First-principles data

gas-phase reaction RhCl(PF3)2 + H2 → RhH(PF3)2 + HCl / transition-state theory on r2SCAN-D4//ωB97M-V (remark: not checked against measurements; the saddle lies below the separated products; oxidative addition wasn't searched) / log10(k′/s⁻¹), with k′ the pseudo-first-order rate constant at 100 Pa co-reactant and 200 °C: -2.7 / log10(k′/s⁻¹), with k′ the pseudo-first-order rate constant at 100 Pa co-reactant and 300 °C: -0.7 / log10(k′/s⁻¹), with k′ the pseudo-first-order rate constant at 100 Pa co-reactant and 400 °C: 0.6